DFT results

When AgMo2O13P3 (P21/c, monoclinic) is calculated with r²SCAN+U, the 2p orbital population per O atom (occupied states) is 4.9 and the centre of gravity of the occupied O 2p states with respect to the top of the valence band is -4.30 eV.
We ran r²SCAN on AgTaO5Se (Pbcm, orthorhombic) and found that its 4d orbital population per Ag atom (occupied states) is 9.9, its centre of gravity of the occupied Ag 4d states with respect to the top of the valence band is -1.52 eV, its 5d orbital population per Ta atom (occupied states) is 2.3, its centre of gravity of the occupied Ta 5d states with respect to the top of the valence band is -4.52 eV, its 4p orbital population per Se atom (occupied states) is 2.1 and its centre of gravity of the occupied Se 4p states with respect to the top of the valence band is -5.40 eV.
When Al2PdNi3Hf2 (P-4m2, tetragonal) is calculated with r²SCAN, the 5d orbital population per Hf atom (occupied states) is 3.1, the mean energy of the filled hafnium 5d states measured from the Fermi level is -3.09 eV, the 3d orbital population per Ni atom (occupied states) is 8.9, the mean energy of the filled nickel 3d states measured from the Fermi level is -2.21 eV, the 4d orbital population per Pd atom (occupied states) is 9.2 and the mean energy of the filled palladium 4d states measured from the Fermi level is -4.30 eV.
When Sr2NF (strontium nitride fluoride) (R-3m, rhombohedral) is calculated with r²SCAN, the 2p orbital population per N atom (occupied states) is 4.9, the centre of gravity of the occupied N 2p states with respect to the top of the valence band is -0.35 eV, the 2p orbital population per F atom (occupied states) is 5.8 and the centre of gravity of the occupied F 2p states with respect to the top of the valence band is -6.08 eV.